First-principles data

When initially clean TiN(100) after adsorption of 11.2 O atoms per nm² (A = 0.71 nm² per surface cell) is calculated with r2SCAN+rVV10 (remark: a rebuilt layer, which a real surface needn't reach; from a provisional projection; the slab may be too thin), the ⟨ICOHP⟩ of intact Ti–N back bonds, before modification, surface Ti sites taking up 2 added O is -3.40 eV and the avg. ICOHP (Ti–N back bonds, intact), after modification, surface Ti bound to 2 added O is -5.28 eV.
We ran rev-vdW-DF2 on acac(ads) + HCOOH(ads) → Hacac(ads) + HCOO(ads) on Ir(211) (Hacac: acetylacetone (enol), acac: acetylacetonate) (remark: the saddle is mainly another motion than the bond's breaking) and found that its O-H bond length in the transition state (breaking bond) is 1.62 Å, its r(O···H) of the newly forming bond in the transition structure is 1.01 Å, its absolute value of the transition-state imaginary frequency, frozen slab is 59 cm^-1, its net atomic Bader charges summed over the adsorbate in the transition state is -0.68 e and its ΔE_ZPE‡ for the forward reaction is 0.01 eV.